First-principles data

| compound | system | functional | remark | result |
|---|---|---|---|---|
| hexagonal lanthanum sesquioxide | Cu at the La position (Cu_La), charge +2, spin 1, about C1 symmetry, nucleus: La with 7 O at 2.33 to 2.77 Å, 2.75 Å from the atom with the most spin | PBEsol on HSE06 geometries | a lower, rearranged state exists; the isotropic part lacks core polarization | isotropic ¹³⁹La hyperfine coupling a -8.23 MHz; axial ¹³⁹La hyperfine coupling b (A∥ = a + 2b) 0.45 MHz |
| hydroxylated wurtzite ZnO(10-10), with 3.0 terminal OH, 3.0 bridging OH and 3.0 H2O per nm² | Mo atom (in F6Mo; bonded to 6 F, and to O of the surface) of reacted MoF6 (turned into F6MoO (with O from the slab, on Zn)), coverage 0.75 per nm² | HSE06 ΔSCF on r2SCAN+rVV10 geometries | not checked against measurements; other products may be lower; less sure, as electrons probably drifted into a level that the hole pulls down; less sure for a transition metal in a compound | core-level Mo 3d5/2 binding-energy shift (relative to Mo bonded to 6 F in gaseous MoF6) -5.18 eV |